Calculated properties

Lu₂PoO₂ (I4/mmm, tetragonal) was studied in r²SCAN, where its splitting of the top two valence bands equals 2.04 eV. C₅H₅ClN₂ (P2₁/c, monoclinic) was studied in r²SCAN+rVV10, where its splitting of the top two valence bands equals 0.01 eV.